Compound, Symmetry, Case, Theory, Remark, Result
substitutional Ir on one Si site 3.0 Å below the Si-terminated NiSi2(111) surface, -, -, RPBE on rescaled rev-vdW-DF2 geometries, the same calculation in rev-vdW-DF2 missed its lab check on pure metals, Ir_Si defect formation energy with chemical potentials from solid Ir and solid Si 0.20 eV; segregation energy ΔE_seg referenced to a like site 4.6 Å beneath the surface (negative values favour this site) 0.32 eV
"indium gallium oxide (amorphous, 3 In per 1 Ga)", -, "O atom (bonded to 4 In at 2.09 to 2.64 Å), defect-free, quenched sample 7", HSE06 on r2SCAN geometries, such values missed their lab check; a learned potential made the glass, ¹⁷O NMR quadrupolar coupling parameter C_Q 3.45 MHz
SrTiO3–SrHfO3 perovskite superlattice with (001) orientation, -, "2 and 2 cation planes in turn, stress-free, space group Pmc21, pseudocubic axes a ≤ b", PBEsol on r2SCAN+rVV10 geometries, not checked against measurements, a-axis Born effective charge averaged over the Hf atoms 5.77 e; average Z*bb(Hf) 5.77 e; mean Z*cc(Hf) 6.43 e; a-axis Born effective charge averaged over the O atoms -2.79 e; average Z*bb(O) -2.79 e; mean Z*cc(O) -2.90 e
the reaction Al(C2H5)2(EtCp)* → Al(C2H5)2* + (EtCp)* on Al-terminated Ni2Al3(10-11), -, -, RPBE//rev-vdW-DF2, the top lies below the separated reactants or products, transition-state energy relative to the gas-phase reactant -0.52 eV
"In-Ga-Zn oxide (amorphous, 1:4:1 metal atomic ratio)", -, "Zn atom (bonded to 4 O; 3.22 Å from the defect) at interstitial H (charge -1; as a hydroxyl; nearest metals Zn at 2.7 Å, In at 2.7 Å, In at 3.1 Å, Zn at 3.2 Å and Ga at 3.3 Å)", r2SCAN, "not checked against measurements; a learned potential made the glass; metals trap two of the electrons, and in HSE06 such forms are almost never as stable as charge +1; without the cell's charged background, about 0.2 eV higher per unit of positive charge; with the core hole its sign may differ", "initial-state chemical shift of the Zn 1s binding energy from its mean in the defect-free film 0.16 eV; Zn 1s BE shift (initial state only, same atom, defective minus pristine) -0.09 eV"
BN, F-43m, "O on N's site next to a vacancy of B, charge -1, spin 1/2, about Cs symmetry, nucleus: N with 4 B at 1.56 to 1.59 Å, 2.44 Å from the atom with the most spin", DD-PBE0 on HSE06 geometries, -, isotropic part of the nitrogen-14 hyperfine tensor 7.07 MHz; ¹⁴N anisotropic hyperfine constant b (A∥ = a + 2b) 2.34 MHz; quadrupolar coupling constant CQ for nitrogen-14 0.08 MHz; Voronoi atomic spin population ρ 0.036 electrons
O vacancy near the interface of orthorhombic HfO2(100) on amorphous SiO2, -, "0.3 Å into the orthorhombic HfO2 from interface 1, at a site bonded to 2 Hf + 1 Si", r2SCAN, one site in one model; a metastable level in HSE06; includes a wider rearrangement of the stack; the same calculation in HSE06 missed its lab check, ε(+2/+1) − E_VBM (orthorhombic HfO2) 3.72 eV; ε(+1/0) − E_VBM (orthorhombic HfO2) 2.17 eV
NbN, P-6m2, Sc on Nb's site, PBEsol on r2SCAN geometries, not checked against measurements, "Sc impurity formation energy, referenced to bulk Sc and bulk Nb -0.19 eV"
reaction Co(tmeda)Cl2* → Co(CH3N(CH3)CH2CHN(CH3)CH3)Cl2* + H* on Si-terminated CoSi2(111) precovered with 8.1 Cl per nm², -, "1.49 nm² cell, tmeda: tetramethylethylenediamine", RPBE//rev-vdW-DF2, "the barrier may be far too high, as the path may not begin at the reactant's lowest pose; the surface itself rearranges; the clean surface was searched harder than the layer; it binds differently on the clean surface; the clean surface's value is doubtful", "transition-state energy relative to that on the clean surface, both referenced to the gas phase 2.46 eV"
sphalerite zinc telluride, -, "Sn_{Zn} center, net spin 1 μB at charge +1 and 0 μB at charge 0", r2SCAN, "such barriers missed their lab check, and real ones can be far lower", "classical electron capture barrier at charge +1 from the configuration coordinate diagram 0.59 eV; electron capture barrier from Marcus theory (initial charge state +1) 0.62 eV; classical barrier for hole capture at charge state 0 (configuration-coordinate diagram) 0.43 eV; Eb (Marcus), hole capture, q = 0 0.32 eV"
zinc-blende CdTe, F-43m, "interstitial H next to interstitial H, charge 0, D2d symmetry, local vibrational mode: the highest of 5, mainly a stretch of H-H", r2SCAN, -, "vibrational frequency in the harmonic approximation 4247 cm^-1; harmonic vibrational frequency (64-site supercell, single k-point) 4266 cm^-1; harmonic wavenumber with deuterium substituted for both of the defect's hydrogen atoms 3004 cm^-1"
Cl-for-O substitution in amorphous In-Ga oxide with 1 In to every 5 Ga, -, "at an O site originally bonded to Ga at 1.89 Å, Ga at 1.93 Å, Ga at 2.06 Å, Ga at 2.28 Å", HISS, a learned potential made the glass; not checked against measurements; one site in one model; includes a lasting rearrangement of the glass; a lower form of another sort isn't counted, "Fermi level, counted upwards from the conduction band minimum, at which the ion takes two electrons and parts into a neutral O vacancy and a distant ion (charge +1) -0.08 eV"
Mn substituting for Al at the coincidence interface of Al3Sc(111) with N-terminated WC-type TaN(0001), -, "one solute atom per 0.87 nm², matched at 1:4 surface cells, rotated by 0°, TaN strained by -1.6% and -1.6%", RPBE, "not checked against measurements; an idealized interface, with no sites tried inside the TaN", "E_seg at the most stable segregation site, relative to a substitutional site in bulk Al3Sc (negative if bound) -0.01 eV"
gas-phase protolysis Ru(EtCp)(dmpd) + HCOOH → Ru(HCOO)(dmpd) + EtCpH, -, "EtCpH: 1-ethylcyclopentadiene, dmpd: 2,4-dimethylpentadienyl", ωB97X-D3(BJ), -, activation entropy at 298 K and 1 bar relative to the separated reactants on the singlet surface -167.2 J/(mol K); ZPE(TS) − ΣZPE(isolated reactants) for the singlet path -2.8 kJ mol⁻¹
β-Si3N4(0001) with surface densities of 6.0 NH2/nm² and 6.0 NH/nm², -, "etch step (*N)2(*NH)SiF + HF(g) + NH3(g) → (*N)(*NH)SiF2 + *NH + NH3(g) (HF breaking the Si-N back bond (to *N), with NH3 as the proton's relay), 1.50 nm² cell", ωB97M-V//r2SCAN+rVV10, r2SCAN+rVV10 missed its lab check on barriers; a better way to the gas may need less; a higher saddle may lie on the way; the saddle covers only a later part of the step, "maximum energy climb along the path through desorption, from any state to a later one 1.17 eV"
wurtzite-structure AlN containing 8.33 at.% calcium and 8.33 at.% zirconium relative to total cations, -, "(0001) film at 0% biaxial strain, one quasi-random Al40Ca4Zr4N48 cell", r2SCAN, the same calculation in HSE06 missed its lab check, calculated band-gap energy (counting any defect levels) 2.65 eV